Computed values

[DFT (PBEsol)] InMnF3 (R3m): bulk modulus K = 63 GPa
[PET-OMat-S (machine-learned potential)] Pd3CoB4 (Pm): bulk modulus K = 207 GPa
[DFT-LDA] Si5Ge7 (P3): bulk modulus K = 84 GPa
[PET-OMAD-S (machine-learned potential)] SbNb2AsO10 (Pm): bulk modulus K = 93 GPa